- amorphous In-Ga oxide (In:Ga = 2:1), In atom (bonded to 5 O and 1 H; to 6 O without the defect; 2.12 Å from the defect) at an O vacancy holding one H (charge +1; as H on metal; the missing O was bonded to 4 In; nearest metals In at 2.0 Å, In at 2.2 Å, In at 2.3 Å, In at 2.6 Å and In at 3.6 Å): HSE06 on r²SCAN geometries (remark: such values missed their lab check, which had only other elements; a learned potential made the glass; the sign means little, as η is near 1) C_Q(¹¹⁵In) -221 MHz
- amorphous InGaO_x (In/Ga = 3/1), In atom (bonded to 6 O at 2.09 to 2.40 Å), quenched structure 7, no defects: DFT-r2SCAN (remark: such values missed their lab check, which had only other elements; a learned potential made the glass; the sign means little, as η is near 1) C_Q(¹¹⁵In) -237 MHz, asymmetry parameter η of the electric field gradient tensor 0.90
- amorphous In-Ga-Zn oxide (In:Ga:Zn = 2:1:2), In atom (bonded to 5 O at 2.07 to 2.26 Å), defect-free, quenched sample 7: HSE06 on r²SCAN geometries (remark: such values missed their lab check, which had only other elements; a learned potential made the glass) C_Q(¹¹⁵In) 402 MHz
- amorphous In-Ga-Zn-O (In:Ga:Zn = 2:1:3), In atom (bonded to 5 O; to 6 O without the defect; 2.62 Å from the defect) at an O vacancy (charge 0; the missing O was bonded to 3 In; nearest metals In at 1.9 Å, In at 2.0 Å, In at 2.6 Å, Ga at 2.7 Å and Ga at 3.2 Å): DFT-r2SCAN (remark: such values missed their lab check, which had only other elements; a learned potential made the glass) C_Q(¹¹⁵In) 262 MHz, asymmetry parameter η of the electric field gradient tensor 0.57
- amorphous In-Ga-Zn-O (In:Ga:Zn = 3:2:1), In atom (bonded to 5 O; 3.32 Å from the defect) at an O vacancy with one H 2.9 Å away (charge -1; as H on metal; the missing O was bonded to 1 In, 1 Ga and 2 Zn; the metals nearest to the vacant site are Ga at 1.7 Å, In at 1.9 Å, Zn at 2.2 Å, Zn at 2.3 Å and In at 3.6 Å): DFT-r2SCAN (remark: such values missed their lab check, which had only other elements; a learned potential made the glass; it may ionize in a larger cell; metals trap two of the electrons, and in HSE06 such forms are almost never as stable as charge +1) C_Q(¹¹⁵In) -158 MHz, asymmetry parameter η of the electric field gradient tensor 0.58
- amorphous In-Ga-Zn oxide (In:Ga:Zn = 10:1:1), In atom (bonded to 6 O; 3.98 Å from the defect) at an O vacancy holding two H (charge +2; as one H on metal and a hydroxyl; the missing O was bonded to 2 In and 1 Ga; nearest metals Ga at 1.8 Å, In at 2.0 Å, In at 2.3 Å, In at 3.2 Å and In at 3.5 Å): HSE06 on r²SCAN geometries (remark: such values missed their lab check, which had only other elements; a learned potential made the glass) C_Q(¹¹⁵In) -241 MHz
- amorphous InZnO_x (In/Zn = 1/5), In atom (bonded to 4 O and 2 H; to 5 O without the defect; 1.83 Å from the defect) at an O vacancy holding two H (charge 0; as two H on metals; the missing O was bonded to 2 In and 2 Zn; nearest metals Zn at 2.1 Å, Zn at 2.1 Å, In at 2.2 Å, In at 2.8 Å and Zn at 3.2 Å): DFT-r2SCAN (remark: such values missed their lab check, which had only other elements; a learned potential made the glass) C_Q(¹¹⁵In) 303 MHz, asymmetry parameter η of the electric field gradient tensor 0.23
- amorphous InZnO_x (In/Zn = 1/2), In atom (bonded to 6 O; 2.71 Å from the defect) at interstitial H (charge +1; as a hydroxyl; nearest metals In at 2.5 Å, In at 2.5 Å, In at 2.6 Å, In at 2.7 Å and In at 3.5 Å): DFT-r2SCAN (remark: such values missed their lab check, which had only other elements; a learned potential made the glass; includes a lasting rearrangement of the glass; the sign means little, as η is near 1) C_Q(¹¹⁵In) 150 MHz, asymmetry parameter η of the electric field gradient tensor 0.96
- amorphous InZnO_x (In/Zn = 1/1), In atom (bonded to 5 O at 2.02 to 2.23 Å), quenched structure 6, no defects: HSE06 on r²SCAN geometries (remark: such values missed their lab check, which had only other elements; a learned potential made the glass) C_Q(¹¹⁵In) -347 MHz
- amorphous InZnO_x (In/Zn = 1/3), In atom (bonded to 5 O; 3.46 Å from the defect) at interstitial H (charge -1; as H on metal; nearest metals Zn at 1.7 Å, Zn at 1.8 Å, Zn at 2.4 Å, Zn at 3.0 Å and Zn at 3.3 Å): DFT-r2SCAN (remark: such values missed their lab check, which had only other elements; a learned potential made the glass; it may ionize in a larger cell; usually not the lowest form at this charge) C_Q(¹¹⁵In) 149 MHz, asymmetry parameter η of the electric field gradient tensor 0.80
- amorphous In-Ga-Zn-O (In:Ga:Zn = 5:1:6), In atom (bonded to 4 O and 1 H; to 5 O without the defect; 1.87 Å from the defect) at interstitial H (charge -1; as H on metal; nearest metals Zn at 1.7 Å, In at 1.9 Å, Zn at 2.2 Å, Zn at 3.3 Å and In at 3.5 Å): LAK on r²SCAN geometries (remark: such values missed their lab check, which had only other elements; a learned potential made the glass; usually not the lowest form at this charge) C_Q(¹¹⁵In) 336 MHz
- amorphous In-Ga-Zn-O (In:Ga:Zn = 2:1:1), In atom (bonded to 5 O; 3.23 Å from the defect) at an O vacancy with one H 2.3 Å away (charge -1; as H on metal; the missing O was bonded to 1 In and 2 Ga; the metals nearest to the vacant site are Ga at 1.7 Å, In at 1.7 Å, Ga at 2.2 Å, Zn at 3.2 Å and In at 3.2 Å): DFT-r2SCAN (remark: such values missed their lab check, which had only other elements; a learned potential made the glass; it may ionize in a larger cell; metals trap two of the electrons, and in HSE06 such forms are almost never as stable as charge +1) C_Q(¹¹⁵In) 192 MHz, asymmetry parameter η of the electric field gradient tensor 0.71
- amorphous InZnO_x (In/Zn = 2/1), In atom (bonded to 5 O; to 6 O without the defect; 2.77 Å from the defect) at an O vacancy (charge +2; the missing O was bonded to 4 In and 1 Zn; nearest metals Zn at 2.3 Å, In at 2.4 Å, In at 2.4 Å, In at 2.5 Å and In at 2.8 Å): LAK on r²SCAN geometries (remark: such values missed their lab check, which had only other elements; a learned potential made the glass; includes a lasting rearrangement of the glass) C_Q(¹¹⁵In) 257 MHz
- amorphous In-Ga-Zn oxide (In:Ga:Zn = 4:1:1), In atom (bonded to 6 O at 2.08 to 2.62 Å), defect-free, quenched sample 7: HSE06 on r²SCAN geometries (remark: such values missed their lab check, which had only other elements; a learned potential made the glass) C_Q(¹¹⁵In) -267 MHz
- amorphous InZnO_x (In/Zn = 5/1), In atom (with a share of the trapped electrons; neighbours O at 2.06, 2.13, 2.16 and 2.21 Å; nearest metal In at 3.02 Å; 2.19 Å from the defect) at an O vacancy (charge 0; the missing O was bonded to 3 In; nearest metals In at 1.8 Å, In at 1.9 Å, In at 2.2 Å, Zn at 3.4 Å and Zn at 3.5 Å): HSE06 on r²SCAN geometries (remark: such values missed their lab check, which had only other elements; a learned potential made the glass; it may ionize in a larger cell; includes a lasting rearrangement of the glass) C_Q(¹¹⁵In) 338 MHz, asymmetry parameter η of the electric field gradient tensor 0.47
- amorphous In-Ga-Zn oxide (In:Ga:Zn = 3:1:1), In atom (bonded to 6 O; 3.73 Å from the defect) at an O vacancy holding two H (charge 0; as two H on metals; the missing O was bonded to 1 In and 2 Ga; nearest metals Ga at 2.0 Å, Ga at 2.2 Å, In at 2.7 Å, In at 3.4 Å and In at 3.6 Å): LAK on r²SCAN geometries (remark: such values missed their lab check, which had only other elements; a learned potential made the glass) C_Q(¹¹⁵In) -216 MHz